DFT results

With HSE06, we obtain for GaSF (#31) a calculated least direct gap of 4.87 eV and a calculated band gap with spin-orbit coupling of 4.79 eV.
Calculations on Ba3CuPu2O9 (C2/m) with HSE06 yield a calculated least direct gap of 2.70 eV.
Calculations on Ag2PdO2 (C2/m) with HSE06 yield a calculated least direct gap of 1.92 eV and a calculated band gap with spin-orbit coupling of 1.57 eV.
With r²SCAN, we obtain for BaSc2O4 (Pnma) a calculated least direct gap of 3.55 eV.
Calculations on YCoF6 (#5) with r2SCAN+U yield a calculated least direct gap of 2.53 eV.
With GW (G0W0@r2SCAN), we obtain for CaBe2As2 (P-3m1) a calculated least direct gap of 2.63 eV, a quasiparticle weight at valence top of 0.79, a quasiparticle weight at conduction bottom of 0.79, a calculated band gap with spin-orbit coupling of 1.61 eV and a calculated least direct gap with spin-orbit coupling of 2.52 eV.
With HSE06, we obtain for BeNiGe2O6 (#15) a calculated least direct gap of 4.82 eV.
Calculations on Cu2SnS3 (#43) with HSE06 yield a calculated least direct gap of 0.53 eV, a calculated band gap with spin-orbit coupling of 0.52 eV and a calculated least direct gap with spin-orbit coupling of 0.52 eV.